Computed values

Q: What does r2SCAN with spin-orbit coupling in second variation give for CoHfAs2 (P-3m1)?
A: The orbital moment of the most magnetic atom in r2SCAN is 0.067 μB.

Q: What does r2SCAN with spin-orbit coupling in second variation give for Fe2BiRbO5 (P4/mmm)?
A: The orbital moment of the most magnetic atom in r2SCAN is 0.016 μB.

Q: What does r2SCAN with spin-orbit coupling in second variation give for Cr3Li3Te4I4 (R3m)?
A: The orbital moment of the most magnetic atom in r2SCAN is 0.030 μB.

Q: What does r2SCAN with spin-orbit coupling in second variation give for Bi2MnSr2 (P-6m2)?
A: The orbital moment of the most magnetic atom in r2SCAN is 0.032 μB.

Task: estimate the r2SCAN with spin-orbit coupling in second variation result for FeRb2Br5 (P4/mmm).
Answer: orbital moment of the most magnetic atom in r2SCAN 0.058 μB

Task: estimate the r2SCAN with spin-orbit coupling in second variation result for MnP-type CoP.
Answer: orbital moment of the most magnetic atom in r2SCAN 0.002 μB

Task: estimate the r2SCAN with spin-orbit coupling in second variation result for FeBrF2 (P4/nmm).
Answer: orbital moment of the most magnetic atom in r2SCAN 0.045 μB

Task: estimate the r2SCAN with spin-orbit coupling in second variation result for FeKCs2F6 (Fm-3m).
Answer: orbital moment of the most magnetic atom in r2SCAN 0.009 μB

Q: What does r2SCAN with spin-orbit coupling in second variation give for CrMoH2Cl4 (P4/m)?
A: The orbital moment of the most magnetic atom in r2SCAN is -0.021 μB.

Task: estimate the r2SCAN with spin-orbit coupling in second variation result for Fe2PoO5 (P4/mmm).
Answer: orbital moment of the most magnetic atom in r2SCAN 0.014 μB

Q: What does r2SCAN with spin-orbit coupling in second variation give for GaMnLa (P4/nmm)?
A: The orbital moment of the most magnetic atom in r2SCAN is -0.009 μB.

Q: What does r2SCAN with spin-orbit coupling in second variation give for CrKF4 (P4/mbm)?
A: The orbital moment of the most magnetic atom in r2SCAN is -0.028 μB.

Task: estimate the r2SCAN with spin-orbit coupling in second variation result for Rb2CrCl5 (P4/mmm).
Answer: orbital moment of the most magnetic atom in r2SCAN -0.022 μB

Q: What does r2SCAN with spin-orbit coupling in second variation give for SnCo2Sc (Fm-3m)?
A: The orbital moment of the most magnetic atom in r2SCAN is 0.053 μB.

Task: estimate the r2SCAN with spin-orbit coupling in second variation result for CrAuTe2 (R-3m).
Answer: orbital moment of the most magnetic atom in r2SCAN 0.046 μB

Q: What does r2SCAN with spin-orbit coupling in second variation give for Bi2MnTe4 (R-3m)?
A: The orbital moment of the most magnetic atom in r2SCAN is 0.019 μB.

Task: estimate the r2SCAN with spin-orbit coupling in second variation result for MnPTe3 (R-3).
Answer: orbital moment of the most magnetic atom in r2SCAN 0.024 μB

Q: What does r2SCAN with spin-orbit coupling in second variation give for Fe2RbF7 (P-62m)?
A: The orbital moment of the most magnetic atom in r2SCAN is 0.009 μB.

Task: estimate the r2SCAN with spin-orbit coupling in second variation result for AlFeIr2 (P4/mmm).
Answer: orbital moment of the most magnetic atom in r2SCAN 0.054 μB

Task: estimate the r2SCAN with spin-orbit coupling in second variation result for RhFeO3 (R3c).
Answer: orbital moment of the most magnetic atom in r2SCAN 0.019 μB

Task: estimate the r2SCAN with spin-orbit coupling in second variation result for FeBr2F (P4_2/mmc).
Answer: orbital moment of the most magnetic atom in r2SCAN 0.043 μB

Q: What does r2SCAN with spin-orbit coupling in second variation give for Co2SbTe (P-6m2)?
A: The orbital moment of the most magnetic atom in r2SCAN is 0.055 μB.

Task: estimate the r2SCAN with spin-orbit coupling in second variation result for AcMnGe (P4/nmm).
Answer: orbital moment of the most magnetic atom in r2SCAN -0.009 μB

Q: What does r2SCAN with spin-orbit coupling in second variation give for Zn2GaCr3Se8 (R-3m)?
A: The orbital moment of the most magnetic atom in r2SCAN is -0.005 μB.

Task: estimate the r2SCAN with spin-orbit coupling in second variation result for MnRb2Br4 (I4/mmm).
Answer: orbital moment of the most magnetic atom in r2SCAN 0.008 μB

Task: estimate the r2SCAN with spin-orbit coupling in second variation result for OsFeSr2O6 (P4/m).
Answer: orbital moment of the most magnetic atom in r2SCAN 0.015 μB

Q: What does r2SCAN with spin-orbit coupling in second variation give for elpasolite CrNaK2F6?
A: The orbital moment of the most magnetic atom in r2SCAN is -0.025 μB.

Task: estimate the r2SCAN with spin-orbit coupling in second variation result for NiMn (Pnma).
Answer: orbital moment of the most magnetic atom in r2SCAN 0.010 μB

Q: What does r2SCAN with spin-orbit coupling in second variation give for Cd2CrOsO6 (R3)?
A: The orbital moment of the most magnetic atom in r2SCAN is -0.032 μB.

Q: What does r2SCAN with spin-orbit coupling in second variation give for BiCo2Te (P-6m2)?
A: The orbital moment of the most magnetic atom in r2SCAN is 0.055 μB.

Q: What does r2SCAN with spin-orbit coupling in second variation give for MnI2·4H2O (P4/m)?
A: The orbital moment of the most magnetic atom in r2SCAN is 0.011 μB.